First-principles data

| compound | symmetry | functional | mean atomic volume [Å3/atom] |
|---|---|---|---|
| Zr4NiSn | I422 | MACE-MPA-0 (machine-learned potential) | 20.9 |